At the r²SCAN on HSE06 geometries level, a nitrogen interstitial in IGZO (InGaZnO4) (P2/m, monoclinic) (Ga and Zn ordered in rows, charge +1, spin 1, about Cs symmetry, nucleus: N with 1 O at 1.24 Å and 2 In at 2.26 Å, part of the defect and with the most spin) (remark: this charge is never the stable one) shows a ¹⁴N nuclear quadrupole coupling constant of 1.78 MHz and a Voronoi spin population of the atom of 1.169 electrons.